DFT results

Compound	Method	Result
CCHCHCC on Mo(110)	rev-vdW-DF2	minimum bond length from adsorbed-species carbon to surface molybdenum 2.01 Å; length of the longest C-C bond within the adsorbed species 1.43 Å; maximum C-H bond length within the adsorbate 1.10 Å
CH3C(CH2)CH3 adsorbed on Mo/N-terminated β-Mo2N(001)	rev-vdW-DF2	minimum bond length from adsorbed-species carbon to surface molybdenum 2.29 Å; length of the longest C-C bond within the adsorbed species 1.51 Å